## perovskite KMgF3 in Pm-3m
r2SCAN meta-GGA results
calculated minimum direct energy gap: 8.583 eV

## ZrNb<sub>2</sub>CN<sub>2</sub> in I4/mmm, #139
PET-MAD-S 1.6 (machine-learned potential) results
V/N: 11.5 Å³ per atom